Ni5Al3 (Cmmm), 0.2 at.% excess Al, with the a axis shorter than b; r2SCAN + transition-state theory with r2SCAN vibrations (remark: this method missed its lab check on diffusion in compounds; a lower path may exist); E_a(Al, ∥ c, 300 °C) for net transport, non-tracer: 3.11 eV; log10 D_Al (cm²/s) at 100 °C, ∥ c, net transport, not tracer: -41.9; log10 D_Al (cm²/s) at 300 °C, ∥ c, net transport, not tracer: -28.0; log10 D_Al (cm²/s) at 400 °C, ∥ c, net transport, not tracer: -23.9; pre-exponential factor of the net-transport (non-tracer) diffusion coefficient of Al along the c axis: 0.2 cm²/s; V_a of D_Al parallel to the c-axis (net-transport diffusivity, not tracer): 0.79 atomic volumes